First-principles data

pyrite-type O2Zn, magnesium dopant on a zinc site (Mg_{Zn}), 25% Mg doping by HSE06 -> unit-cell parameter a 4.873 angstrom, average bond length at the dopant site (6 nearest neighbors) 2.089 angstrom, volume change per atom -0.728 %
BaCa3Ge2 (Pmc21), (110) surface, 8.6 Å film by HSE12+SOC -> ionization potential (IP) 2.6 eV
MoP (P3m1, no. 156), strontium dopant on a molybdenum site (Sr_{Mo}), on 1 of 18 sublattice sites by HISS -> D(E) averaged from about 0.4 eV below to about 0.4 eV above EF 0.295 states/eV per atom
Al5As6Ga (P-4m2, no. 115), germanium dopant on a gallium site (Ge_{Ga}), on 1 of 4 sublattice sites by HSE06 -> computed maximum bandgap in the neighbourhood of the Fermi energy 1.223 eV, computed energy of the lowest unoccupied state relative to the highest occupied state 0.000 eV
(001) GdNbO4 surface (I4_1/a, no. 88), 11.0 Å thick by HSE06 -> largest local spin magnetic moment μ_spin 6.939 μB
NbTe2, two-dimensional crystal by r2SCAN+rVV10 -> work function 5.2 eV
tau4-Al3FeSi2 (Pbcn, no. 60), manganese dopant on an iron site (Mn_{Fe}), on 1 of 4 sublattice sites by LDA -> D(E) averaged from about 0.4 eV below to about 0.4 eV above EF 0.290 states/eV per atom
(10-10) Al4Co2NiRh surface (R-3m, no. 166), 3.5 Å thick by HSE06 -> D(E) averaged from about 0.2 eV below to about 0.2 eV above EF 0.320 states/eV per atom, spin polarisation of the electronic states near the Fermi level 14.63 %, largest local spin magnetic moment μ_spin 1.825 μB